bare Ru(0001) surface, reaction RuO4 → RuO4* (between the inhibitors) at a full inhibitor layer of hexafluoroacetylacetone (enol) (bound by Hhfac → C5HO2F6* + ½ H2; 2.5 per nm²), 1.57 nm² supercell by r2SCAN+rVV10 (remark: not checked against measurements) -> reaction energy (from the separated reactants to the adsorbed products) -3.16 eV
elementary step AlHCl2* + * → AlCl2* + H* on W(110) by optB88-vdW//rev-vdW-DF2 (remark: this method puts whole depositions too far uphill; a pose with a barely broken bond is lower) -> reaction energy (each species adsorbed separately) 0.15 eV
reaction AlH2(dmap)* → AlH2* + dmap* on Cu(111), dmap: 1-dimethylamino-2-propoxide by rev-vdW-DF2 (remark: this method puts whole depositions too far uphill) -> reaction energy (each species adsorbed separately) 1.30 eV
the reaction Mo(cyclo[CCHCHCHCH])(CH2CHCH2)(CO)2* → Mo(CH2CHCH2)(CO)2* + cyclo[CCHCHCHCH]* on Mo(321) by rev-vdW-DF2 (remark: this method puts whole depositions too far uphill) -> reaction energy (each species adsorbed separately) -0.81 eV
amorphous Si<sub>3</sub>N<sub>4</sub> film surface with NH<sub>2</sub> and NH site densities of 4.3 and 4.3 nm⁻², respectively, reaction N-H* + MoO2Cl2 → N-MoO2Cl* + HCl at a full inhibitor layer of butylamine (bound by BuNH2 → C4H11N*; 1.7 per nm²), 1.16 nm² supercell by HSE06-D3(BJ)//r2SCAN+rVV10 (remark: not checked against measurements; its edge-sharing tetrahedra may be unusually reactive; one patch of a glass that a learned potential made; the separated products may be too high; the slab has a lower form) -> reaction energy (from the separated reactants to the separated products) -0.41 eV
bare Pt(111) surface, reaction [C2H4O]H* + MoO2Cl2 → [C2H4O]MoO2Cl* + HCl at a full inhibitor layer of ethanol (bound by EtOH → C2H5O* + ½ H2; 4.2 per nm²), 1.67 nm² supercell by optB88-vdW//r2SCAN+rVV10 (remark: not checked against measurements; the reference layer relaxed to a lower form; the separated products may be too high) -> reaction energy (from the separated reactants to the separated products) -0.16 eV
otherwise H-covered 4H-SiC(0001) with bilayer steps, reaction F* + H* → HF(g) (recombinative desorption) at an atom of a step's edge and the lower terrace's nearest (C-F and Si-H), 2.62 nm² cell by r2SCAN+rVV10 (remark: not checked against measurements) -> reaction energy (to the separated products) 2.05 eV, reaction energy (to the adsorbed products, before desorption) 1.76 eV, desorption energy of the gaseous product 0.29 eV
the reaction CHNH2* → CNH2* + H* on Ir(111) by r2SCAN+rVV10//rev-vdW-DF2 (remark: not checked against measurements) -> reaction energy (each species adsorbed separately) -0.26 eV
adsorbate-free (010) face of NiSi (Miller indices referred to the Pnma cell with b shortest), reaction RuO4 → RuO3* + O*, 1.13 nm² supercell by rev-vdW-DF2//r2SCAN+rVV10 (remark: not checked against measurements; a structure isn't fully relaxed; other bonds change too; the slab has a lower form) -> reaction energy (from the separated reactants to the adsorbed products, with the surface annealed) -8.16 eV
dissociation of adsorbed CH<sub>3</sub>N(C)CH<sub>3</sub> into adsorbed CH<sub>3</sub>N(C)CH<sub>2</sub> and H on Co(0001) by rev-vdW-DF2 (remark: not checked against measurements) -> reaction energy (each species adsorbed separately) 0.46 eV
CH<sub>3</sub>C* dissociation into CH<sub>3</sub>* and C* on Rh(211) by optB88-vdW//rev-vdW-DF2 (remark: not checked against measurements) -> reaction energy (each species adsorbed separately) 0.17 eV
amorphous TiO<sub>2</sub> with 4.1×10¹⁴ OH/cm², reaction [C4H9S]* + Ti(NMe2)4 → NMe2* + [C4H9S]Ti(NMe2)3 (Ti(NMe2)4 = tetrakis(dimethylamido)titanium) at a full inhibitor layer of butanethiol (bound by BuSH + OH* → C4H9S* + H2O; 2.7 per nm²), 1.46 nm² supercell by HSE06-D3(BJ)//r2SCAN+rVV10 (remark: not checked against measurements; in the adsorbed product the ligand only bridges to the surface; one patch of a glass that a learned potential made) -> reaction energy (from the separated reactants to the adsorbed products) -1.53 eV
amorphous InGaZnO<sub>4</sub> with 6.9×10¹⁴ OH/cm², reaction O-H* + Ru(tmm)(CO)3 → O-Ru(CO)3(tmm·H)* (Ru(tmm)(CO)3 = tricarbonyl(trimethylenemethane)ruthenium), 1.16 nm² supercell by optB88-vdW//r2SCAN+rVV10 (remark: not checked against measurements; one patch of a glass that a learned potential made; the slab has a lower form) -> reaction energy (from the separated reactants to the adsorbed products) -0.88 eV
methylated a-SiO<sub>2</sub> (SiOCH model) with 2.8 Si-CH<sub>3</sub> and 1.4 OH per nm², reaction O-H* + Hf(NO3)4 → O-Hf(NO3)3* + HNO3, 1.45 nm² supercell by rev-vdW-DF2//r2SCAN+rVV10 (remark: not checked against measurements; one patch of a glass that a learned potential made; other bonds change too; the product isn't quite the equation's; the slab may have a lower form) -> reaction energy (from the separated reactants to the separated products) -0.17 eV
elementary step SiCH3* → CH3* + Si* on the Si-terminated (111) surface of CoSi2 by RPBE//rev-vdW-DF2 (remark: not checked against measurements) -> reaction energy (each species adsorbed separately) 0.55 eV
reaction Ti(CH3C(CH3)O)* → Ti* + CH3C(CH3)O* on Si-terminated C49-TiSi2(021) (axes a < c < b) by RPBE//rev-vdW-DF2 (remark: this method puts whole depositions too far uphill; the surface itself rearranges) -> reaction energy (each species adsorbed separately) 0.95 eV
the reaction SiF3CH3* → CH3* + SiF3* on Si-terminated tetragonal WSi2(112) by optB88-vdW//rev-vdW-DF2 (remark: not checked against measurements) -> reaction energy (each species adsorbed separately) -0.91 eV
amorphous HfO2 with 6.7 OH per nm², reaction Hf(NMe2)4 → HfC8H24N4(H)* (in which the surface's O-H bond parts, with what it took from the surface in brackets; Hf(NMe2)4 = tetrakis(dimethylamido)hafnium) at a full inhibitor layer of iodoethane (bound by EtI → C2H5* + I*; 1.7 per nm²), 1.19 nm² cell by r2SCAN+rVV10 (remark: not checked against measurements; one patch of a glass that a learned potential made; other bonds change too) -> reaction energy (from the separated reactants to the adsorbed products) -2.11 eV
the reaction CHNH* → HCN* + H* on Si-terminated Mo5Si3(110) by RPBE//rev-vdW-DF2 (remark: not checked against measurements) -> reaction energy (each species adsorbed separately) 0.20 eV
bare TiN(100) slab, reaction [C4H9S]* + MoF6 → F* + [C4H9S]MoF5 at a full inhibitor layer of butanethiol (bound by BuSH → C4H9S* + ½ H2; 5.6 per nm²), less one molecule per cell,, 1.78 nm² supercell by optB88-vdW//r2SCAN+rVV10 (remark: not checked against measurements; the reference layer relaxed to a lower form) -> reaction energy (from the separated reactants to the separated products) 0.37 eV
Si(001)-(2×1):H surface, apart from the reacting sites, reaction SiCl3* + H* → SiCl2* + HCl(g) (elimination from an adsorbed fragment; the group's Cl leaves with the other site's H, and its Si atom bonds to that site) at the two atoms of one dimer (Ge-SiCl3 and Ge-H), 2.36 nm² surface cell by RPBE//r2SCAN+rVV10 (remark: not checked against measurements) -> reaction energy (to the separated products) 1.60 eV, reaction energy (to the adsorbed products, before desorption) 1.73 eV, desorption energy of the gaseous product -0.13 eV
Cl-passivated Si(100)-2×1 with each dimer atom bonded to one Cl, reaction Cl* + SiH3Cl → H* + SiH2Cl2, 1.18 nm² supercell by ωB97M-V//r2SCAN+rVV10 with a CCSD(T) cluster correction (remark: not checked against measurements) -> reaction energy (from the separated reactants to the adsorbed products) -0.40 eV, reaction energy (from the separated reactants to the separated products) -0.10 eV, desorption energy of the gaseous product 0.30 eV
reaction CH3C* → CH3* + C* on Si-terminated hexagonal MoSi2(10-11) by rev-vdW-DF2 (remark: not checked against measurements) -> reaction energy (each species adsorbed separately) -0.08 eV
cyclo[CH(SiCl<sub>2</sub>)CHCHCHCH]* → Cp* + SiCl<sub>2</sub>* on Ni-terminated δ-Ni<sub>2</sub>Si(100) (* = adsorbed, axes b < a < c) by rev-vdW-DF2 (remark: not checked against measurements) -> reaction energy (each species adsorbed separately) 0.27 eV
reaction (Cp)* → CHCHCHCHCH* on Co/Si-terminated CoSi(100) by rev-vdW-DF2 (remark: not checked against measurements) -> reaction energy (each species adsorbed separately) 0.24 eV
hydroxylated m-ZrO<sub>2</sub>(-111), bridging OH coverage 4.5 nm⁻², reaction [C4H11O3P]* + Ru(tmm)(CO)3 → [C4H11O3P]Ru(tmm)(CO)2* + CO (Ru(tmm)(CO)3 = tricarbonyl(trimethylenemethane)ruthenium) at a full inhibitor layer of butylphosphonic acid (bound by BuPO3H2 + OH* → PC4H10O3* + H2O; 4.5 per nm²), 1.33 nm² supercell by r2SCAN+rVV10 (remark: not checked against measurements; the reference layer relaxed to a lower form) -> reaction energy (from the separated reactants to the adsorbed products) 1.38 eV
the reaction Ta(NH3)* → Ta* + NH3* on N-terminated ε-TaN(10-11) by RPBE//rev-vdW-DF2 (remark: this method puts whole depositions too far uphill) -> reaction energy (each species adsorbed separately) 0.10 eV
hydrogenated amorphous silicon carbide (a-SiC:H, 42 at.% H, Si<sub>40</sub>C<sub>44</sub>H<sub>60</sub> cell), reaction Si-H + H2O → Si-OH + H2 of one molecule with one Si-H bond, at one 1.49 Å bond selected for a low transition-state energy, attacked Si coordinated by H (1.49 Å) and three C (1.86, 1.90 and 1.92 Å), leaving H by 1 Si by rev-vdW-DF2 on r2SCAN+rVV10 geometries (remark: the same calculation in r2SCAN+rVV10 missed its lab check on reaction energies; the glass is a bond-switching model) -> reaction energy (from the free gas and the empty glass, with the by-product removed to the gas, negative if favourable) -0.91 eV
the reaction cyclo[CH2CH2CH2CH2CH]* → cyclo[CH2CH2CH2CHCH]* + H* on Si-terminated TiSi(210) (axes b < c < a) by r2SCAN+rVV10//rev-vdW-DF2 (remark: not checked against measurements) -> reaction energy (each species adsorbed separately) 0.21 eV